Calculated properties

CH$_2$CC adsorbed on the Ru (10$\bar{1}$5) facet
functional: r2SCAN+rVV10//rev-vdW-DF2
remark: the same calculation in rev-vdW-DF2 missed its lab check
ΔE$_{form}$ (ref. CH$_4$(g) and H$_2$(g)): 2.36 eV

non-crystalline RuO$_2$ skin on Ru(0001) carrying 3.8 OH groups per nm² (native oxide of ruthenium, modelled), reaction BuPO3H2 → O2P(OH)Bu* + H* (by O-H scission; BuPO3H2 = butylphosphonic acid), 1.57 nm² periodic slab model
functional: optB88-vdW//r2SCAN+rVV10
remark: r2SCAN+rVV10 missed its lab check on barriers; a lower path may exist; a structure isn't fully relaxed; its electronic state is in doubt; one patch of a glass that a learned potential made
apparent activation energy relative to the separated reactants: -1.73 eV

Br adsorbed on clean Ir(111), coverage 3.9 nm⁻², reaction 1/2 Br2(g) → Br(surface), in-plane supercell area: 0.76 nm2
functional: RPBE//r2SCAN+rVV10
remark: r2SCAN+rVV10 missed its lab check
mean ΔE$_{rxn}$ from zero up to this coverage: -1.16 eV
mean reaction energy between 1.3 nm⁻² and this coverage: -1.11 eV

amorphous-phase InGaZnO$_4$, H atom (of a hydroxyl; nearest O at 0.969 and 2.27 Å; its O has Ga at 1.94 Å (which has 5 O), Zn at 2.25 Å (5 O), In at 2.39 Å (5 O)) at an O vacancy holding two H (charge +2; as one H on metal and a hydroxyl; the missing O was bonded to 3 In and 1 Zn; nearest metals In at 2.0 Å, In at 2.3 Å, In at 2.4 Å, Zn at 2.4 Å and Zn at 3.0 Å)
functional: LAK on r2SCAN geometries
remark: such values missed their lab check, which had only other elements; a learned potential made the glass
C_Q (e²qQ/h) of ²H: 0.292 MHz
η$_Q$: 0.03

HCl adsorbed on bare anatase TiO2(001), coverage 0.78 per nm², intact
functional: ωB97M-V//r2SCAN+rVV10
remark: not checked against measurements; the real surface's reconstruction is left out; at best metastable, as a reacted form is lower in r2SCAN+rVV10; a bond of the surface opens
energy of adsorption, negative when adsorption is favorable: -0.45 eV

Pt grown pseudomorphically on Nb(110)
functional: DFT-PBEsol
remark: the same calculation in r2SCAN+rVV10 missed its lab check on wetting; the program warned about an electronic state
monolayer binding energy per adatom, relative to atoms in vacuum, for the first ML (> 0 if bound): 7.44 eV

a-SiO$_2$ slab with 4.1 surface OH per nm², reaction [C4H10O2Si]H* + MoCl5 → [C4H10O2Si]MoCl4* + HCl at a full inhibitor layer of butyltrihydroxysilane (bound by Si(nBu)(OH)3 + H* → SiC4H11O2* + H2O; 2.8 per nm²), less one molecule per cell,, 1.45 nm² periodic slab model
functional: HSE06-D3(BJ)//r2SCAN+rVV10
remark: not checked against measurements; an unconfirmed saddle; one patch of a glass that a learned potential made; the slab has a lower form
apparent activation energy relative to the separated reactants: -0.27 eV
reaction barrier from the adsorbed state: 1.18 eV

alpha-Al2O3 in R-3c, Se on O's site, neutral, 1e20 defects/cm³, averaged over directions
functional: r2SCAN + T-matrix and Boltzmann transport
remark: this method missed its lab check
κ$_{ph}$ at 300 K for a 20 nm phonon-boundary scattering length: 10.4 W m-1 K-1
κ$_{ph}$ at 300 K for a 100 nm phonon-boundary scattering length: 15.8 W m-1 K-1
κ$_{ph}$ at 300 K for a 1000 nm phonon-boundary scattering length: 22.9 W m-1 K-1

β-silicon nitride, $\mathrm{B_{N}}$ defect, neutral defect at the 2c nitrogen position on the 3-fold axis, boron off-site after relaxation, direction-averaged
functional: r2SCAN + T-matrix and Boltzmann transport
remark: this method missed its lab check; this method makes the pure crystal's conductivity far too high
phononic thermal conductivity at 300 K with 1 × 10¹⁷ defects per cubic centimeter: 205 W m-1 K-1
lattice component of the thermal conductivity at 300 K with 1 × 10¹⁸ defects per cm³: 203 W m-1 K-1
lattice thermal conductivity κ$_l$ (300 K, 1e19 defects/cm³): 190 W m-1 K-1
phononic thermal conductivity at 300 K with 1 × 10²⁰ defects per cubic centimeter: 133 W m-1 K-1
phonon thermal conductivity at 300 K and a defect density of 1 × 10²¹ cm⁻³: 64.3 W m-1 K-1

S on the Si site at the Si-terminated CoSi$_2$(111)/Si-terminated 3C-SiC(111) coincidence interface, 1 solute per 1.10 nm², 9:13 surface unit cell match, twist angle 13.9°, SiC strain 1.5% and 1.5%
functional: DFT-PBEsol
remark: not checked against measurements; an idealized interface, with no sites tried inside the SiC
minimum segregation energy over all sites, relative to a substitutional site in bulk CoSi$_2$ (negative if bound): -1.16 eV

hafnia (HfO$_2$) in Pca2$_1$, $\mathrm{N_{O}}$–$\mathrm{Al_{Hf}}$ complex, most stable configuration of each charge state
functional: DFT (r2SCAN)
remark: the supercell may bias an open shell's anisotropy; not checked against measurements
lowest of the three principal elastic dipole components, charge +3, Fermi level pinned to the VBM (positive = lattice dilation): -0.7 eV
P$_2$ (principal elastic dipole components ordered P$_1$ ≤ P$_2$ ≤ P$_3$, positive = expansive), q = +3, E$_F$ = E$_{VBM}$: 2.6 eV
maximum principal elastic dipole, charge +3, E$_F$ − E$_{VBM}$ = 0 (positive for expansion): 7.6 eV

the reaction Al(EtCp)Cl* → Al(EtCp)* + Cl* on Al-terminated RuAl(100)
functional: harmonic transition-state theory on rev-vdW-DF2
remark: this method missed its lab check on barriers
log10 of the forward rate constant in s⁻¹ at 200 °C: 9.0
log10 of the forward rate constant in s⁻¹ at 300 °C: 9.7
log10 of the forward rate constant in s⁻¹ at 400 °C: 10.1

surface reaction SiFCH3* → SiCH3* + F* on the Si-terminated IrSi(011) surface (axes b < a < c)
functional: optB88-vdW//rev-vdW-DF2
remark: the same calculation in rev-vdW-DF2 missed its lab check
activation energy from the adsorbed reactant: 0.53 eV

hydrogen-passivated Si(100)-2×1 surface with a single H on every dimer atom, surface Si atom (bonded to 3 Si, and to Hf of the adsorbate; 0.2 Å above the adsorbate-free surface's top heavy atom) beside the adsorbed product of the step Si-H* + Hf(NEt2)4 → Si-Hf(NEt2)3* + HNEt2, surface concentration Γ = 0.85 nm⁻²
functional: r2SCAN on r2SCAN+rVV10 geometries
remark: the product may have lower forms
initial-state Bader charge of Si (no core hole): -0.25 e
q$_{Bader}$(Si) with the core hole (hole charge included): -1.35 e

[Ni(C$_2$H$_4$NO$_2$)(H$_2$O)$_4$]⁺(aq) + C$_2$H$_4$NO$_2$⁻(aq) ⇌ [Ni(C$_2$H$_4$NO$_2$)$_2$(H$_2$O)$_2$](aq) + 2 H$_2$O, ligand, in any protonation state: glycinate
functional: LC-ωPBE-D3(BJ)/SMD//B3LYP-D4 with no outer waters
remark: the same calculation in ωB97M-V/SMD missed its lab check; the method's mean absolute error on like measurements is 8.8 log units
base-10 logarithm of the binding constant K at 25 °C: 12.0

hydroxylated MgO(111), with 13.1 bridging OH per nm², O atom (in CH3O3S; bonded to S; accepting an H bond from O; one of 2 alike) of the adsorbed product of the step OH* + MeSO3H → O3SMe* + H2O, coverage 1.09 per nm²
functional: PBEsol ΔSCF on r2SCAN+rVV10 geometries
remark: its lab check passed, but had no case like this; the product may have lower forms
O 1s XPS peak position on a binding-energy scale zeroed at the adsorbate-free surface's vacuum level and calibrated with one measured line: 535.22 eV
ΔBE(O 1s) vs. the substrate peak: 2.86 eV

amorphous ternary oxide containing gallium and zinc in a mole ratio of 2 to 1, Ga atom (neighbours O at 1.82, 1.83 and 1.87 Å; H at 1.71 Å; nearest metal Ga at 2.82 Å; 1.68 Å from the defect) at an O vacancy holding one H (charge 0; as H on metal; the missing O was bonded to 3 Ga; nearest metals Ga at 1.7 Å, Ga at 1.9 Å, Ga at 2.2 Å, Zn at 3.1 Å and Ga at 3.1 Å)
functional: LAK on r2SCAN geometries
remark: a learned potential made the glass; this form is never the stable one in HSE06
atomic s spin population ρ$_s$ in the PAW sphere: 0.002 electrons
l = 1 projected spin population in the atom's PAW augmentation sphere: 0.012 electrons
n$_d$↑ − n$_d$↓ in the atom's PAW sphere: 0.018 electrons

the reaction NH3* + Cl* → NH2* + HCl* on Cu(111)
functional: RPBE//rev-vdW-DF2
remark: not checked against measurements
reaction energy for separately adsorbed reactants and products: 1.47 eV

4H-SiC in P63mc, Be on C's site, on the quasi-cubic site of C, net spin 0 μB at charge +2 and 1 μB at charge +1, in a metastable form at charge +1
functional: hybrid DFT (HSE06)
remark: it has rearranged away from the named sites; one charge is never the lowest (negative U); such values missed their lab check
emission bandwidth at 0 K for electron capture by a center of charge +2: 0.37 eV
luminescence band width at 0 K for capture of a hole by the defect with charge +1: 0.39 eV

oxygen vacancy near the a-HfO$_2$/a-Al$_2$O$_3$ interface, at a depth of 1.0 Å in amorphous Al$_2$O$_3$ from interface 2, with 2 Al and 1 Hf nearest neighbors
functional: hybrid DFT (HSE06)
remark: one site in one model; a metastable level; this method missed its lab check
E$_t$ − E$_v$ (+1/0), a-HfO$_2$: 3.37 eV
conduction band minimum of amorphous HfO$_2$ minus the (+1/0) charge transition level: 2.19 eV
E$_t$ − E$_v$ (+1/0), a-Al$_2$O$_3$: 3.16 eV
conduction band minimum of amorphous Al$_2$O$_3$ minus the (+1/0) charge transition level: 2.28 eV

dissociative electron capture by gaseous SnH$_2$Br to give SnH$_2$ + Br⁻
functional: ωB97M-V//ωB97X-D3(BJ)
remark: not checked against measurements
E$_{th}$ (thermochemical, 0 K): -0.98 eV

planar-constrained hexagonal h-GaN with 16.7% of the cations replaced by Sc, epitaxially strained to the (0001) plane of the wurtzite phase at +2% biaxial strain, single Ga$_{40}$Sc$_8$N$_{48}$ SQS
functional: r2SCAN+rVV10
mean net Bader charge of Ga: 1.69 e
mean net Bader charge of Sc: 1.89 e
mean net Bader charge of N: -1.73 e

monoclinic zirconium dioxide, $\mathrm{Pb_{Zr}}$ defect, most stable configuration of each charge state
functional: hybrid DFT (HSE06)
remark: not checked against measurements
lowest of the three principal elastic dipole components, charge -2, Fermi level pinned to the VBM (positive = lattice dilation): 13.4 eV
P$_2$ (principal elastic dipole components ordered P$_1$ ≤ P$_2$ ≤ P$_3$, positive = expansive), q = -2, E$_F$ = E$_{VBM}$: 21.1 eV
maximum principal elastic dipole, charge -2, E$_F$ − E$_{VBM}$ = 0 (positive for expansion): 28.0 eV

gaseous BiO, name: bismuth monoxide
functional: binary-encounter-Bethe (BEB) theory on Hartree-Fock orbitals with an ωB97M-V threshold
remark: not checked against measurements
peak total electron-impact ionisation cross-section: 5.78 Å²
incident electron energy at maximum ionization cross section: 62 eV

amorphous In-Zn oxide (In:Zn = 1:3), O atom (bonded to 1 In and 3 Zn at 1.94 to 2.18 Å), defect-free, quenched sample 1
functional: HSE06 on r2SCAN geometries
remark: such values missed their lab check; a learned potential made the glass
¹⁷O NMR quadrupolar coupling parameter C_Q: 3.42 MHz

molybdenum phosphide (MoP) in P$\bar{6}$m2, slip along [0001] on the (01$\bar{1}$0) plane
functional: LDA on r2SCAN geometries
remark: not checked against measurements
unstable stacking fault energy γ$_{usf}$ with relaxation only normal to the slip plane: 2181 mJ/m²

clean Si(001)-2x1 surface whose first and second atomic layers are Ge, neutral As atom on Si's site, 2.36 nm² simulation cell
functional: RPBE//r2SCAN+rVV10
remark: r2SCAN+rVV10 missed its lab check; the reference has a trapped carrier, so it depends on that one's depth
layer-9-to-layer-3 segregation energy, inter-row position, negative values favour segregation: -0.24 eV
energy of the atom in the third layer under a dimer row relative to the ninth layer: -0.47 eV
segregation energy from the ninth to the fourth atomic layer (between the dimer rows), negative if favourable: -0.18 eV
segregation energy from the ninth to the fourth atomic layer (under a dimer row), negative if favourable: -0.26 eV
segregation energy from layer 9 to layer 6, negative if favorable: -0.14 eV

electron-induced dipolar dissociation of gaseous InBr$_3$(CO) into Br⁻ and InBr$_2$(CO)⁺
functional: ωB97M-V//ωB97X-D3(BJ)
remark: not checked against measurements
E$_{th}$ (thermochemical, 0 K): 7.44 eV

a free-standing (011) film of 8 cation layers cut from polar orthorhombic (Pca21) Hf0.5Zr0.5O2, polar axis c, Hf and Zr in alternate planes, with 2 × (F⁻ added on the positive face and O replaced by F on the negative face) per 37 Å² cell, faces named by its polarization as cut
functional: r2SCAN+rVV10
remark: not checked against measurements; the film left that phase as it relaxed, and what it became depends on the search; the k-mesh can miss a band edge
ionisation energy E$_I$ on the P+ side: 6.14 eV
ionization energy of the negative polar surface: 6.14 eV
EA (positive polar face): 1.87 eV
electron affinity E$_{vac}$ − E$_C$ on the side with negative bound polarization charge: 1.87 eV
calculated bandgap (counting any surface states): 4.27 eV

bixbyite indium(III) oxide in Ia$\bar{3}$, $\mathrm{O_{i}}$ defect, μ$_{tot}$(q = -1) = 1 μB, μ$_{tot}$(q = -2) = 0 μB
functional: r2SCAN + one-dimensional multiphonon theory with HSE06 coupling
remark: one charge is never the lowest (negative U); such values missed their lab check badly, and real capture can be far faster
direct nonradiative multiphonon electron capture cross section at T = 300 K, initial charge state -1: 3.1e-20 cm²

wurtzite AlN alloyed with Be and Hf at 4.17% and 4.17% of the cation sites, respectively, no applied stress, one SQS realization with cell contents Al$_{44}$Be$_2$Hf$_2$N$_{48}$
functional: DFT (r2SCAN)
longitudinal acoustic velocity along c (open circuit): 10.19 km s⁻¹

MnP-type NiSi with Sb substituted on Si sites at the (011) twin boundary, solute swapped for a Si atom 0.9 Å from the plane of the boundary, one per 0.66 nm² of boundary area
functional: DFT (r2SCAN)
remark: not checked against measurements
energy of the segregated solute minus that of the solute on a substitutional site in bulk NiSi: -0.24 eV